First-principles data

scalar-relativistic Hartree-Fock run on pair of neutral P and V atoms in vacuum, lowest-energy state found, separate α and β spatial orbitals (remark: unlike r2SCAN's) finished: Nα − Nβ at R = 0.35 Å = 2, Nα − Nβ at R = 0.4 Å = 2, Nα − Nβ at R = 0.8 Å = 4, Nα − Nβ at R = 1.5 Å = 4
scalar-relativistic r²SCAN run on pair of neutral Br and Ru atoms in vacuum, lowest-energy state found, separate α and β spatial orbitals finished: Nα − Nβ at R = 2.2 Å = 3